Computed values

r2SCAN with a full core hole run on a-In–Ga–Zn–O with cation ratio In:Ga:Zn = 2:1:3, O atom (neighbours Ga at 1.93 Å (which has 4 O), Zn at 1.97 Å (4 O), Ga at 2.01 Å (5 O), Zn at 2.19 Å (5 O)), sample 2, generated by quenching, no defect introduced, smeared by 1 eV, energy axis anchored to the peak position measured for ZnO (remark: such values missed their lab check; a learned potential made the glass) finished: leading-edge position of the O K-edge XAS at σ_abs = 0.25 Mb = 532.78 eV, O K-edge XAS centroid (528–548 eV) = 538.61 eV, energy position of peak 1 of 2 in the O K-edge X-ray absorption near-edge structure = 534.8 eV, O K-edge NEXAFS peak energy (2nd peak out of 2) = 539.5 eV
r2SCAN with half a core hole run on amorphous In-Ga-O with In:Ga = 1:5, O atom (neighbours Ga at 1.81 Å (which has 4 O), In at 2.15 Å (6 O), In at 2.15 Å (6 O)), sample 5, generated by quenching, no defect introduced, smeared by 1 eV, energy axis anchored to the peak position measured for ZnO (remark: such values missed their lab check; a learned potential made the glass) finished: leading-edge position of the O K-edge XAS at σ_abs = 0.25 Mb = 532.23 eV, O K-edge XAS centroid (528–548 eV) = 538.65 eV, energy position of peak 1 of 3 in the O K-edge X-ray absorption near-edge structure = 533.7 eV, O K-edge NEXAFS peak energy (2nd peak out of 3) = 535.9 eV, energy of the 3rd of 3 absorption maxima at the oxygen K edge = 539.8 eV
r2SCAN with a full core hole run on a-In–Ga–Zn–O with cation ratio In:Ga:Zn = 1:4:1, O atom (neighbours Ga at 1.95 Å (which has 5 O), Ga at 2.10 Å (5 O), In at 2.14 Å (5 O), In at 2.17 Å (6 O); 2.45 Å from the defect) at an O vacancy (charge 0; the missing O was bonded to 1 In, 2 Ga and 1 Zn; nearest metals Ga at 1.5 Å, Zn at 1.7 Å, Ga at 2.3 Å, In at 2.3 Å and Ga at 3.5 Å), 1 eV broadening applied, energy calibrant: measured ZnO peak (remark: such values missed their lab check; a learned potential made the glass) finished: leading-edge position of the O K-edge XAS at σ_abs = 0.25 Mb = 532.10 eV, O K-edge XAS centroid (528–548 eV) = 538.98 eV, energy position of peak 1 of 4 in the O K-edge X-ray absorption near-edge structure = 533.5 eV, O K-edge NEXAFS peak energy (2nd peak out of 4) = 538.2 eV, energy of the 3rd of 4 absorption maxima at the oxygen K edge = 541.6 eV, energy position of peak 4 of 4 in the O K-edge X-ray absorption near-edge structure = 546.0 eV
r2SCAN with half a core hole run on a-In–Ga–Zn–O with cation ratio In:Ga:Zn = 2:3:1, O atom (neighbours Ga at 1.83 Å (which has 5 O), Zn at 2.09 Å (5 O), In at 2.10 Å (6 O)), sample 5, generated by quenching, no defect introduced, smeared by 1 eV, energy axis anchored to the peak position measured for ZnO (remark: such values missed their lab check; a learned potential made the glass) finished: leading-edge position of the O K-edge XAS at σ_abs = 0.25 Mb = 531.37 eV, O K-edge XAS centroid (528–548 eV) = 538.83 eV, energy position of peak 1 of 3 in the O K-edge X-ray absorption near-edge structure = 534.7 eV, O K-edge NEXAFS peak energy (2nd peak out of 3) = 539.8 eV, energy of the 3rd of 3 absorption maxima at the oxygen K edge = 541.4 eV
r2SCAN with a full core hole run on amorphous In-Zn-O with In:Zn = 1:2, O atom (neighbours Zn at 2.04 Å (which has 4 O), Zn at 2.08 Å (4 O), In at 2.19 Å (4 O), In at 2.20 Å (6 O); 2.49 Å from the defect) at an O vacancy (charge +2; the missing O was bonded to 4 In; nearest metals In at 2.4 Å, In at 2.4 Å, In at 2.5 Å, In at 2.7 Å and Zn at 3.0 Å), 1 eV broadening applied, energy calibrant: measured ZnO peak (remark: such values missed their lab check; a learned potential made the glass; the structure isn't a minimum in HSE06) finished: leading-edge position of the O K-edge XAS at σ_abs = 0.25 Mb = 531.50 eV, O K-edge XAS centroid (528–548 eV) = 538.02 eV, energy position of peak 1 of 2 in the O K-edge X-ray absorption near-edge structure = 533.9 eV, O K-edge NEXAFS peak energy (2nd peak out of 2) = 538.8 eV
r2SCAN with half a core hole run on a-In–Ga–Zn–O with cation ratio In:Ga:Zn = 2:2:1, mean spectrum of 8 random O atoms, sample 7, generated by quenching, no defect introduced, smeared by 1 eV, energy axis anchored to the peak position measured for ZnO (remark: such values missed their lab check; a learned potential made the glass) finished: leading-edge position of the O K-edge XAS at σ_abs = 0.25 Mb = 532.14 eV, O K-edge XAS centroid (528–548 eV) = 538.88 eV, energy position of peak 1 of 2 in the O K-edge X-ray absorption near-edge structure = 534.6 eV, O K-edge NEXAFS peak energy (2nd peak out of 2) = 537.6 eV
r2SCAN with a full core hole run on amorphous InGaZnO4 of low density (4.75 g/cm³), O atom (of a hydroxyl; neighbours Ga at 1.87 Å (which has 4 O), Ga at 1.90 Å (4 O); H at 1.000 Å; 1.0 Å from the defect) at interstitial H (charge +1; as a hydroxyl; nearest metals Ga at 2.5 Å, Ga at 2.5 Å, Zn at 2.6 Å, In at 2.9 Å and In at 3.2 Å), 1 eV broadening, energy scale calibrated to ZnO's measured peak (remark: such values missed their lab check; a learned potential made the glass; the structure isn't a minimum in HSE06) finished: leading-edge position of the O K-edge XAS at σ_abs = 0.25 Mb = 534.17 eV, O K-edge XAS centroid (528–548 eV) = 539.72 eV, energy of the absorption maximum in the single-peaked O K-edge spectrum = 539.0 eV
r2SCAN with half a core hole run on amorphous In-Ga-O with In:Ga = 1:1, O atom (neighbours Ga at 1.79 Å (which has 4 O), In at 2.11 Å (5 O), In at 2.12 Å (6 O)), sample 5, generated by quenching, no defect introduced, smeared by 1 eV, energy axis anchored to the peak position measured for ZnO (remark: such values missed their lab check; a learned potential made the glass) finished: leading-edge position of the O K-edge XAS at σ_abs = 0.25 Mb = 531.90 eV, O K-edge XAS centroid (528–548 eV) = 538.75 eV, energy position of peak 1 of 4 in the O K-edge X-ray absorption near-edge structure = 534.0 eV, O K-edge NEXAFS peak energy (2nd peak out of 4) = 536.6 eV, energy of the 3rd of 4 absorption maxima at the oxygen K edge = 538.4 eV, energy position of peak 4 of 4 in the O K-edge X-ray absorption near-edge structure = 541.2 eV
r2SCAN with a full core hole run on In2O3 with an amorphous structure, O atom (neighbours In at 2.09 Å (which has 6 O), In at 2.12 Å (6 O), In at 2.16 Å (6 O), In at 2.26 Å (6 O)), sample 6, generated by quenching, no defect introduced, smeared by 1 eV, energy axis anchored to the peak position measured for ZnO (remark: such values missed their lab check; a learned potential made the glass) finished: leading-edge position of the O K-edge XAS at σ_abs = 0.25 Mb = 531.91 eV, O K-edge XAS centroid (528–548 eV) = 538.42 eV, energy position of peak 1 of 2 in the O K-edge X-ray absorption near-edge structure = 533.3 eV, O K-edge NEXAFS peak energy (2nd peak out of 2) = 540.2 eV
LAK with a full core hole on r2SCAN geometries run on amorphous In-Ga-Zn oxide (In:Ga:Zn = 1:2:1), hydroxyl's O at interstitial H (charge +1) (remark: such values missed their lab check; a learned potential made the glass; some sites include a lasting rearrangement of the glass) finished: mean O K-edge onset energy of the 3 sites coordinated by 2 In and 1 Zn (at a cross section of 0.25 Mb, 1 eV broadening, aligned to the experimental ZnO peak) = 533.52 eV, mean O K-edge onset energy of the 5 sites coordinated by 1 In and 1 Ga (at a cross section of 0.25 Mb, 1 eV broadening, aligned to the experimental ZnO peak) = 533.76 eV, mean O K-edge absorption onset over the 3 sites bonded to 1 In, 1 Ga and 1 Zn (cross-section threshold 0.25 Mb, 1 eV broadening, calibrated to the measured ZnO peak) = 533.97 eV, spectral center of mass of the oxygen K-edge XAS within 528–548 eV, after 1 eV broadening and alignment to the measured ZnO peak, mean over 32 sites = 539.44 eV, normalized first moment of the O K-edge XAS over 528–548 eV (1 eV broadening, energy axis aligned to the experimental ZnO peak, lowest of 32 sites) = 538.95 eV, center of gravity of the O K-edge absorption spectrum between 528 and 548 eV (broadened by 1 eV, calibrated against the measured peak of ZnO, highest of 32 sites) = 540.03 eV
r2SCAN with half a core hole run on amorphous In-Zn-O with In:Zn = 5:1, O atom (neighbours Zn at 1.98 Å (which has 5 O), Zn at 2.02 Å (4 O), In at 2.11 Å (6 O), In at 2.40 Å (6 O)), sample 7, generated by quenching, no defect introduced, smeared by 1 eV, energy axis anchored to the peak position measured for ZnO (remark: such values missed their lab check; a learned potential made the glass) finished: leading-edge position of the O K-edge XAS at σ_abs = 0.25 Mb = 531.43 eV, O K-edge XAS centroid (528–548 eV) = 538.49 eV, energy position of peak 1 of 4 in the O K-edge X-ray absorption near-edge structure = 534.5 eV, O K-edge NEXAFS peak energy (2nd peak out of 4) = 536.2 eV, energy of the 3rd of 4 absorption maxima at the oxygen K edge = 539.5 eV, energy position of peak 4 of 4 in the O K-edge X-ray absorption near-edge structure = 544.0 eV
r2SCAN with a full core hole run on amorphous Ga-Zn-O with Ga:Zn = 1:2, O atom (neighbours Ga at 1.83 Å (which has 5 O), Zn at 1.92 Å (4 O), Zn at 1.93 Å (3 O); 2.93 Å from the defect) at an O vacancy (charge 0; the missing O was bonded to 1 Ga and 3 Zn; nearest metals Zn at 1.4 Å, Zn at 1.8 Å, Zn at 1.8 Å, Ga at 3.2 Å and Zn at 3.2 Å), 1 eV broadening applied, energy calibrant: measured ZnO peak (remark: such values missed their lab check; a learned potential made the glass; includes a lasting rearrangement of the glass) finished: leading-edge position of the O K-edge XAS at σ_abs = 0.25 Mb = 532.51 eV, O K-edge XAS centroid (528–548 eV) = 538.42 eV, energy position of peak 1 of 2 in the O K-edge X-ray absorption near-edge structure = 536.2 eV, O K-edge NEXAFS peak energy (2nd peak out of 2) = 544.6 eV